Calculated properties

According to one-shot HSE06 on r²SCAN+rVV10 orbitals and geometries, a substrate-free HfO2 film 6 cation layers thick, cut parallel to the (100) plane of the non-polar Pbcn crystal (bare slab, Miller indices for a 4.9 × 5.7 × 5.2 Å cell) (remark: this method missed its lab check; the k-mesh can miss a band edge) has an average bulk-referenced IP of the two surfaces of 8.87 eV.

At the r²SCAN+rVV10 level, a substrate-free ZrO2 film 4 cation layers thick, cut parallel to the (110) plane of the non-polar Pbcn crystal (3 adsorbed H2O per face per 39 Å² surface unit cell, indices based on a 5.0 × 5.6 × 5.2 Å unit cell) (remark: not checked against measurements; the Pbcn crystal isn't quite a minimum; it may have no barrier to the lower form; some molecules are loosely bound and turn easily; sensitive to the arrangement of H; only metastable; the k-mesh can miss a band edge) shows an energy from the valence band maximum to the vacuum level (average of both surfaces) of 7.14 eV, an EA (average of both surfaces) of 2.39 eV and a computed bandgap (counting any surface states) of 4.76 eV.

According to r²SCAN+rVV10, an unsupported 6-cation-layer slab model of the rutile (P42/mnm) TiO2 (101) surface (bare slab subjected to a biaxial strain of -2%) (remark: the same calculation in HSE06 missed its lab check; the k-mesh can miss a band edge) has an average bulk-referenced IP of the two surfaces of 6.96 eV.

According to one-shot HSE06 on r²SCAN+rVV10 orbitals and geometries, an m-Hf0.5Zr0.5O2 (001) slab in vacuum (P21/c, 6 cation layers) (alternating Hf and Zr planes, -1.5% biaxial strain, clean surfaces) (remark: not checked against measurements; the k-mesh can miss a band edge) has an ionisation potential referenced to the higher of the two faces' vacuum levels of 8.25 eV, an ionization potential (IP) at the face with the lower vacuum level of 8.13 eV, an electron affinity of the surface with the higher vacuum level of 3.12 eV, an electron affinity (EA) on the lower-vacuum-level side of 3.00 eV and a computed bandgap (counting any surface states) of 5.13 eV.

According to r²SCAN+rVV10, an isolated slab of 2 cation layers cleaved from bulk α-Al2O3 (corundum, R-3c) along the (11-20) plane (bare slab, Miller indices for a 4.8 × 4.8 × 13.0 Å cell) (remark: the same calculation in HSE06 missed its lab check; it may have no barrier to the lower form; only metastable; the k-mesh can miss a band edge) has an average bulk-referenced IP of the two surfaces of 8.42 eV.

At the r²SCAN+rVV10 level, an m-HfO2 (-111) slab in vacuum (P21/c, 6 cation layers) (Be-doped at the slab center, 1 Be on Hf sites and 1 oxygen vacancy per 44 Å², unpassivated) (remark: not checked against measurements; the k-mesh can miss a band edge) shows an ionisation potential referenced to the higher of the two faces' vacuum levels of 6.79 eV, an ionization potential (IP) at the face with the lower vacuum level of 6.41 eV, an electron affinity of the surface with the higher vacuum level of 3.43 eV, an electron affinity (EA) on the lower-vacuum-level side of 3.04 eV and a computed bandgap (counting any surface states) of 3.37 eV.

At the one-shot HSE06 on r²SCAN+rVV10 orbitals and geometries level, a wurtzite GaN (0001) slab model (space group P63mc, 10 cation layers, no substrate) (2×2 lateral supercell (A = 35 Å²), F⁻ anions added on the positive polar face and H⁺ cations on the negative one, 3 per face) (remark: this method missed its lab check; sensitive to the arrangement of H; the k-mesh can miss a band edge) shows an ionisation potential from the bulk valence band maximum at the positively polarised face of 8.37 eV and an ionization energy (IE) from the bulk VBM at the face with negative polarization charge of 4.63 eV.